Simulation summary

interstitial S at an asymmetric Σ75 (3 $\bar{4}$ 0)/(2 $\bar{1}$1 10) GB in fcc Cu, 52.2°, number 57 of 62 candidate sites, most stable first, ranked by a machine-learned force field, solute areal density 1.04 nm⁻² | r²SCAN (remark: it moved off that site as it relaxed; may depend on the cell's size) | shortest S-Cu distance 2.27 Å | Bader charge of the S solute -0.81 e | Voronoi volume of the S solute 12.1 Å³